BaMg₈Zn₄ (I4/mmm, tetragonal); DFT (r2SCAN); magnetic moment 0.0 μB/atom
CuTa₂Te₄ (Pm, monoclinic); DFT (r2SCAN); magnetic moment 0.0 μB/atom
ε-Cu₃Sn (Pmmn, orthorhombic); DFT (r2SCAN); magnetic moment 0.0 μB/atom
ScMoB2 (Amm2); DFT (r2SCAN); magnetic moment 0.0 μB/atom
β-gallium(III) selenide; r²SCANh; magnetic moment 0.0 μB/atom
YGa7N8 (Cm); DFT (r2SCAN); magnetic moment 0.0 μB/atom
Sr₃FeTiO₇ (I4mm, tetragonal); r²SCAN+U (remark: the magnetic order is undecided); magnetic moment 0.3 μB/atom
CaRh₄Ge₆ (I4̄2m, tetragonal); DFT (r2SCAN); magnetic moment 0.0 μB/atom
Mn₂Pd₅Au₅ (C2/m, monoclinic); DFT (r2SCAN); magnetic moment 0.8 μB/atom
rocksalt magnesium selenide (Fm3̄m, cubic); r²SCANh; magnetic moment 0.0 μB/atom
Mg2Si2AsP3 (C2); r²SCAN+rVV10; magnetic moment 0.0 μB/atom
Zr₈C₂N (C2/m, monoclinic); DFT (r2SCAN); magnetic moment 0.0 μB/atom